* low-density amorphous InGaZnO4 (5.24 g/cm³), O atom (bonded to 1 In and 2 Ga at 1.85 to 2.17 Å), defect-free, quenched sample 5: r2SCAN with semicore states (remark: such values missed their lab check; a learned potential made the glass) quadrupole coupling C_Q of ¹⁷O 4.07 MHz